Computed values

At the DFT (r2SCAN) level, an O atom (bonded to 2 In and 1 Ga; 3.07 Å from the defect) at an O vacancy holding one H (charge -1; as H on metal; the missing O was bonded to 3 In and 1 Ga; nearest metals Ga at 1.5 Å, Zn at 1.9 Å, Ga at 2.2 Å, Zn at 3.2 Å and Ga at 3.3 Å) in glassy InGaZnO4 (remark: such values missed their lab check; a learned potential made the glass; metals trap two of the electrons, and in HSE06 such forms are almost never as stable as charge +1) shows a ¹⁷O QCC (C_Q) of -5.44 MHz and an asymmetry η_Q of the quadrupole coupling tensor of 0.58.